Calculated properties

Calculations on the etch step *Hf + *OH + HF(g) + H2O(g) → *Hf-F + H2O(g) + H2O(g) (HF turning OH into H2O, with H2O as the proton's relay) on hydroxylated monoclinic HfO2(001), with 7.6 bridging OH per nm² (1.06 nm² cell) with HSE06-D3(BJ)//r2SCAN+rVV10 (remark: not checked against measurements; a better way to the gas may need less) yield a desorption energy of the two gaseous products together of 1.76 eV.